Simulation summary

Compound  Case  Method  Remark  ¹¹⁵In C_Q [MHz]
non-crystalline In-Ga oxide of metal composition In:Ga = 3:1  In atom (bonded to 5 O; 3.56 Å from the defect) at an O vacancy (charge +2; the missing O was bonded to 3 In and 1 Ga; nearest metals In at 2.4 Å, In at 2.4 Å, In at 2.7 Å, Ga at 3.0 Å and Ga at 3.5 Å)  LAK on r²SCAN geometries  such values missed their lab check, which had only other elements; a learned potential made the glass; includes a lasting rearrangement of the glass  -313